DFT results

Formula & Space group & Theory & Enthalpy of formation [eV/atom] & experiment \\
\hline
F$_{48}$In$_8$P$_7$Ru & P$\bar{1}$ & r²SCAN & -2.55 & - \\
wurtzite MgSe & P6$_3$mc & r²SCAN & -1.47 & MgSe (rocksalt, Fm-3m): formation enthalpy -272.3 kJ/mol, or -1.411 eV/atom (298 K) \\
TaPd6Zn & P4/mmm & r²SCAN & -0.48 & - \\
NdPdSn & Pnma & r²SCAN & -0.97 & - \\